At the PBEsol level, perovskite-phase SrTiO3 with Ba occupying 1 of the Sr sites in 4 formula units ((110) film at 0% biaxial strain, space group Pm, pseudocubic axes a ≤ b) (remark: not checked against measurements; for one orientation of the dopants; the cell is polar, so this may be a frozen ferroelectric's response; omits the quantum motion that keeps real SrTiO3 non-polar; includes local shifts around the defects) shows an ionic polarization from formal charges of 16.5 μC/cm².